We ran MACE-MPA-0 (machine-learned potential) on WMnB4 (Immm) (remark: doubtful: the cell and its end members may not have kept one structure) and found that its ΔH_mix relative to MnB2 (P6/mmm) and WB2 (P6/mmm) is -23.11 meV per atom.